Calculated properties

formula  case  method  remark  result
w-Al0.67Sc0.33N(0001) capacitor (Pt(111) electrodes, shorted, V = 0)  8 cation planes thick, ordered alloy with zigzag chains of the rarer cation, fcc Pt strained to fit the film, abrupt single-domain model, with 1 N removed and 1 O added for each outermost cation at its top interface, at the bottom electrode  spin-polarized r2SCAN+rVV10 on geometries relaxed without spin  the same calculation in r2SCAN+rVV10 missed its lab check; a band edge is near the Fermi level in r2SCAN+rVV10, so carriers may spill into the film; includes any change in the interface's bonding  change in the electron barrier on polarization switching (pointing away from the electrode minus toward it) -0.62 eV
wurtzite-type Al0.86B0.14N(0001) layer contacted on both sides by grounded WSi2(110) electrodes  8 cation planes thick, ordered alloy with zigzag chains of the rarer cation, tetragonal WSi2 strained to fit the film, single domain  PBEsol on r2SCAN+rVV10 geometries  the same calculation in r2SCAN+rVV10 missed its lab check; an interface reacted; includes any change in the interface's bonding  change in the electron barrier on polarization switching (pointing away from the electrode minus toward it) 0.45 eV
(001)-oriented polar orthorhombic ZrO2 (space group Pca2_1) between short-circuited (110)-oriented tungsten electrodes  8 cation planes thick, bcc W strained to fit the film, abrupt single-domain model, polarization counted from cubic fluorite, with 1 O added for each outermost cation at its top interface, at the top electrode  PBEsol on r2SCAN+rVV10 geometries  the same calculation in r2SCAN+rVV10 missed its lab check; includes any change in the interface's bonding  change in the electron barrier on polarization switching (pointing away from the electrode minus toward it) 0.52 eV
short-circuited WN/wz-ZnO/WN heterostructure (N-terminated electrodes, all layers (0001)-oriented)  8 cation layers, NiAs-type WN pseudomorphic to the film, single ferroelectric domain, abrupt junctions  RPBE on r2SCAN+rVV10 geometries  the same calculation in r2SCAN+rVV10 missed its lab check; an electrode reconstructed; a band edge is near the Fermi level in r2SCAN+rVV10, so carriers may spill into the film; includes any change in the interface's bonding  change in the electron barrier on polarization switching (pointing away from the electrode minus toward it) -0.28 eV
(001)-oriented polar orthorhombic Hf0.5Zr0.5O2 (space group Pca2_1) between short-circuited (110)-oriented tungsten electrodes  8 cation planes thick, ordered alloy, bcc W strained to fit the film, abrupt single-domain model, polarization counted from cubic fluorite, with 1/2 O removed for each outermost cation at its top interface, at the bottom electrode  RPBE on r2SCAN+rVV10 geometries  the same calculation in r2SCAN+rVV10 missed its lab check; includes any change in the interface's bonding  change in the electron barrier on polarization switching (pointing away from the electrode minus toward it) -0.55 eV
metal-ferroelectric-metal stack of (111)-oriented Pca2_1 Hf0.5Zr0.5O2 and Pt(111) electrodes at zero bias  6 cation planes thick, ordered alloy, fcc Pt strained to fit the film, abrupt single-domain model, polarization counted from cubic fluorite, with 1/2 O added for each outermost cation at its top interface, at the top electrode  RPBE on r2SCAN+rVV10 geometries  the same calculation in r2SCAN+rVV10 missed its lab check; an electrode reconstructed; includes any change in the interface's bonding  change in the electron barrier on polarization switching (pointing away from the electrode minus toward it) -0.36 eV
(111)-oriented polar orthorhombic Hf0.5Zr0.5O2 (space group Pca2_1) between short-circuited (0001)-oriented ruthenium electrodes  6 cation planes thick, ordered alloy, hcp Ru strained to fit the film, abrupt single-domain model, polarization counted from cubic fluorite, with In in place of all the outermost cations and 1/2 O removed for each outermost cation at its top interface, at the top electrode  r2SCAN+rVV10  this method missed its lab check; includes any change in the interface's bonding  change in the electron barrier on polarization switching (pointing away from the electrode minus toward it) -0.23 eV; effective screening length -0.030 Å
shorted thin-film capacitor of wurtzite-structured Al0.75Y0.25N(0001) with C-terminated TaC(111) as top and bottom electrodes  8 cation layers thick, ordered alloy with minority cations in zigzag chains, rock-salt TaC strained to match the film, abrupt interfaces, single domain  PBEsol with a finer k-mesh on r2SCAN+rVV10 geometries  the same calculation in r2SCAN+rVV10 missed its lab check; the electrode is strained by up to 6.2%; includes any change in the interface's bonding  change in the electron barrier on polarization switching (pointing away from the electrode minus toward it) -0.82 eV